Computed values

r²SCAN predicts that BaGe$_5$ [Imma, No. 74] has a magnetic moment of 0.00 μB per atom.